First-principles data

| Formula | System | Functional | Remark | IIR per cell (E ⊥ surface) [km/mol] |
|---|---|---|---|---|
| alpha-cristobalite SiO2 (101) surface carrying 4.9 × 10¹⁴ single silanols/cm² | band of the torsion of OH bonded to Si (mixed with the bend of OH bonded to Hf; one mode per cell) at the reacting site after the step O-Hf(C5H5)(NMe2)(OH)* + H2O → O-Hf(C5H5)(OH)2* + HNMe2 (earlier: HfCp(NMe2)3 binds at O-H and loses NMe2 as HNMe2, then H2O replaces the grafted group's NMe2 with OH, releasing HNMe2), 1.6 nm² cell | DFT (PBEsol) | not checked against measurements; the product may have lower forms | 21 |